Simulation summary

| Compound | Case | Method | Remark | Result |
|---|---|---|---|---|
| SiH$_{2}$OC(CF$_{3}$)(CHC(CF$_{3}$)(O)) adsorbate on Rh(211) | - | r²SCAN+rVV10//rev-vdW-DF2 | the same calculation in rev-vdW-DF2 missed its lab check; some starts fell apart, so it may be short-lived; the slab's lower magnetic state isn't used | formation energy, gas references H$_{2}$O, CH$_{4}$, SiH$_{4}$, HF and H$_{2}$ 6.08 eV |
| gas-phase reaction Cr(hfac)3 → Cr(hfac)2 + hfac | hfac: hexafluoroacetylacetonato | a collision-limit estimate on PBE0-D3(BJ) | not checked against measurements | log10(k∞,max/s⁻¹) at 200 °C -13.5; log10(k∞,max/s⁻¹) at 300 °C -7.2; log10(k∞,max/s⁻¹) at 400 °C -2.9 |
| Ta(CH$_{3}$)$_{3}$Cl* + AlH(CH$_{3}$)$_{2}$Cl* → TaH(CH$_{3}$)$_{3}$Cl* + Al(CH$_{3}$)$_{2}$Cl* on Al$_{3}$Ta(110) (Al termination) | - | rev-vdW-DF2 | - | d$_{TS}$(Al-H), breaking bond 2.25 Å; Ta–H distance in the transition state, forming bond 2.10 Å; imaginary frequency of the transition state (magnitude, rigid slab) 82 cm⁻¹; net atomic Bader charges summed over the adsorbate in the transition state -2.14 e; ΔE$_{ZPE}$‡ for the forward reaction 0.02 eV |
| ordinary Hf–O bond in the vicinity of the interface of amorphous HfO$_{2}$ on amorphous InGa$_{3}$Zn$_{2}$O$_{8}$ | 3.0 Å into the amorphous HfO2 from interface 1, total charge 0, reaction: Hf-O + H2O → Hf-OH + H-O | HSE | one path at one site in one model; an end point may not be fully relaxed; may include a change elsewhere in the stack; the path dips below its start; the reactants have a lower arrangement; not checked against measurements | energy change from the isolated neutral site and gaseous H$_{2}$O to the initial state 0.32 eV |